We ran DFT (PBEsol) on grain-boundary diffusion of B in the Σ9 (221)[1-10] symmetric tilt boundary of bcc Mo (remark: the same calculation in r2SCAN missed its lab check) and found that its interstitial B E_m ∥ [1-10] is 1.50 eV and its interstitial B E_m ∥ [11-4] is 2.33 eV.

When grain boundary diffusion of B along the Σ5 (310)[001] symmetric tilt grain boundary in fcc Cu is calculated with DFT (PBEsol) (remark: the same calculation in r2SCAN missed its lab check), the interstitial B E_m ∥ [001] is 1.09 eV and the interstitial B E_m ∥ [1-30] is 1.66 eV.